Computed values

Q: What does transition-state theory on ωB97M-V//r2SCAN+rVV10 give for the etch step (*O)3SiF + CF3(g) → (*O)2SiF• + *OCF3 (CF3• breaking the Si-O back bond, from the O side) on α-cristobalite SiO2(101) at a surface fluorine density of 4.9 nm⁻² (1.63 nm² surface cell) (remark: r2SCAN+rVV10 missed its lab check on barriers; semilocal DFT tends to lower or remove radicals' barriers)?
A: The log10 of the rate of passing over the activation barrier in s⁻¹ per available site, gas reactant at 1 Torr, 25 °C is -52.1, the log10 of the rate of passing over the activation barrier in s⁻¹ per available site, gas reactant at 1 Torr, 250 °C is -29.2, the log10 of the rate of passing over the activation barrier in s⁻¹ per available site, gas reactant at 1 Torr, 600 °C is -16.8, the log10 k (k in s⁻¹) at 25 °C, starting from the adsorbed state is -44.7 and the log10 k (k in s⁻¹) at 250 °C, starting from the adsorbed state is -20.8.

Task: estimate the rev-vdW-DF2 on r2SCAN+rVV10 geometries result for one Ni atom on free-standing monolayer h-BN with a Stone-Wales defect (remark: the same calculation in r2SCAN+rVV10 missed its lab check; the atom heals the defect).
Answer: saddle-point energy for passing through, measured from the free-atom limit -0.70 eV and energy difference between the penetration transition state and an adatom on the pristine sheet, positive if the transition state is higher 0.41 eV

Q: What does dielectric-dependent range-separated hybrid r2SCAN give for B adsorbed on free-standing single-layer h-BN?
A: The charge state with the lowest formation energy at midgap EF is 0.00 e, the most positive stable charge state is 1 e and the lowest thermodynamically stable charge state is -1 e.

Q: What does r2SCAN with HSE06 band edges + a polaron self-interaction correction give for substitutional hafnium on the tantalum site in ferroelectric lithium metatantalate (#161) (remark: this method missed its lab check on levels)?
A: The 0–0 transition energy for electron capture starting from charge state 0 is 4.35 eV, the reorganisation energy λ for electron capture by a centre of charge 0 is 1.38 eV, the average phonon energy for electron capture in charge state 0 is 54 meV, the lower limit of the Huang-Rhys parameter for electron capture at q = 0 is 25.4, the classical barrier for electron capture by multiphonon emission at a center of charge 0 is 1.61 eV and the PL band width W(300 K) for electron capture by the 0 state is 0.73 eV.

Q: What does HSE06 give for C on O's site next to a vacancy of O in beta-Ga2O3 (C2/m) (in its lowest form at each charge) (remark: not checked against measurements)?
A: The formation energy change ΔE_form of the defect in charge state 0 for a -1.5% hydrostatic change in cell volume is 171 meV, the formation energy change ΔE_form of the defect in charge state 0 for a +1.5% hydrostatic change in cell volume is -181 meV, the formation enthalpy change of the defect in charge state 0 with -2% equibiaxial strain in the (001) plane is 289 meV, the formation enthalpy change of the defect in charge state 0 with +2% equibiaxial strain in the (001) plane is -401 meV, the formation energy change ΔE_form of the defect in charge state 0 (uniaxial stress ∥ [100], -1% strain) is 68 meV and the formation energy change ΔE_form of the defect in charge state 0 (uniaxial stress ∥ [100], +1% strain) is -80 meV.

Task: estimate the transition-state theory on rev-vdW-DF2//r2SCAN+rVV10 result for the reaction BCl3 → BCl2* + Cl* (dissociative adsorption) on bare Ir(111) (1.02 nm² cell) (remark: r2SCAN+rVV10 missed its lab check on barriers).
Answer: log10 k (s⁻¹) for barrier crossing from the adsorbed state, 100 °C 11.7 and log10 k (s⁻¹) for barrier crossing from the adsorbed state, 200 °C 12.0

Task: estimate the ωB97M-V/SMD//B3LYP-D4 with no outer waters result for the aqueous equilibrium [Pb(H2O)6]²⁺ + C3H4N2 ⇌ [Pb(C3H4N2)(H2O)4]²⁺ + 2 H2O (ligand, in any protonation state: pyrazole) (remark: this method missed its lab check; the method's mean absolute error on like measurements is 8.1 log units).
Answer: log₁₀ K_bind (25 °C) 0.0 and standard molar Gibbs energy of reaction at 25 °C 0.2 kJ mol⁻¹

Task: estimate the rev-vdW-DF2 result for an ordered monolayer of the carboxylic acid C5H10O2 (R-COOH → RCOO* + ½ H2, R = butyl) on Au(111) (clean surface) (5.49 molecules/nm², 2 per cell) (remark: this kind of calculation missed its lab check; such tilts were far too large; without the herringbone reconstruction).
Answer: mean tilt angle θ of the tails relative to the surface normal 39 deg